| Crystal | Space group | System | Theory | Result |
|---|---|---|---|---|
| Ga₄Al₃Sb₄As₃ | Imm2 | - | r2SCAN+SOC | cell volume per atom 26.4 A^3/atom |
| CuMoO₄-III | P1̄ | biaxially strained by -1% in the (001) plane | DFT-r2SCAN | max. atomic spin moment ms 0.665 μ_B; E_strain 1.615 meV atom⁻¹; average in-plane normal stress (+ tensile, − compressive) -2.064 GPa |
| Cu3AgO4 | Cmmm | - | DFT-HSE06 | electronic DOS in a window of about ±0.4 eV centered on the Fermi energy 0.393 states/eV per atom |
| TiAu₆Sn | C2/m | - | DFT-r2SCAN | electronic DOS in a window of about ±0.2 eV centered on the Fermi energy 0.473 states/eV per atom |
| Al6BAs7 | R3m | +1.5% biaxial strain in the (0001) plane | DFT-HSE06 | calculated Eg 1.01 eV |
| Cu3Au-type Ni₃Pt | - | - | SevenNet-l3i5 (machine-learned potential) | cell volume per atom 12.2 A^3/atom |
| MgAl2GeN4 | I-42m | - | DFT-HSE06 | cell parameter a 4.496 Å; c 8.698 Å; D_calc 3.909 g/cm^3; average distance from each atom to its closest neighbor 1.895 Å |
| Pd₄Ni | R3̄m | FM | DFT-PBEsol | cell volume per atom 13.8 A^3/atom |